DFT results

Calculations on MnCo2 (space group P-3m1) with MEAM (force field) yield an average volume per atom of 11.3 Å^3/atom. Calculations on the (100) surface of W2MoSi6 (space group C2/m) (5.9 Å film) with GGA-PBEsol yield an average nearest-neighbor distance of 2.427 Å, a z_max − z_min of the slab's atomic positions of 5.402 Å and a minimum interatomic distance of 2.335 Å. Calculations on a Cd_Na center in NaIO2F2 (space group Cmcm) (site fraction 1/4) with SevenNet-0 (machine-learned potential) yield a substitutional energy of 1.47 eV. With PW91, we obtain for a Va_Ga^{0} center in zinc-blende GaSb (32-atom supercell, Ga-rich conditions) (remark: doubtful: it includes the strain energy of another functional's geometry) a formation energy E_f of 2.12 eV. Calculations on a (11-20)-oriented YNaOS surface (space group P3m1) (8.5 Å thin film) with GGA-PBE yield a conduction band minimum below the vacuum level of 2.01 eV. With GGA-PBEsol, we obtain for a (100)-oriented Ga3SbS4 surface (space group I4/mmm) (5.4 Å thin film) a theoretical E_gap of 0.00 eV. Calculations on TaWN2 (space group Pmm2) with r2SCAN+SOC yield a DOS within ~0.4 eV of E_F of 0.367 states/eV per atom. Calculations on a (100)-oriented AuPS4 surface (space group I-4) (16.4 Å thin film) with r²SCAN (remark: doubtful: it includes the strain energy of another functional's geometry) yield a surface energy γ of -0.23 J m-2. Calculations on the (001) surface of rock-salt YN (space group Fm-3m) (12.3 Å film) with HSE06@PBE yield a conduction band minimum below the vacuum level of 2.60 eV. With GGA-PBEsol, we obtain for NiCu2 (space group Immm) an average volume per atom of 11.0 Å^3/atom. With GGA-PBE, we obtain for Zn3CdTe4 (space group P-43m) an average volume per atom of 31.1 Å^3/atom. Calculations on HgZnSSe (space group R3m) with HSE06@PBE yield a theoretical min. direct gap of 1.209 eV.